Calculated properties

RuCoNiSi6 (P3m1), at 20 GPa / DFT (PBEsol) / density of states N(E) averaged over approximately EF ± 0.2 eV: 0.306 states/eV per atom
B3V3N8 (P-6), -4.5% uniaxial strain along [1-100] / r2SCAN meta-GGA / average volume per atom: 9.5 A^3/atom
thallium bromide (TlBr), two-dimensional crystal / DFT (PBEsol) / electron affinity (EA): 2.45 eV
monoclinic scandium tantalate (ScTaO4) (C2/c) / DFT (PBE) / energy relative to the P-4m2 phase: -92.82 meV atom⁻¹